First-principles data

AgLi2LaBi2 (space group P-3m1) by PBEsol => E_f -0.6 eV/atom
Ti₂Ru₂In (space group P4/mbm) by PET-OMat-S (machine-learned potential) => atomic volume 17 Å^3/atom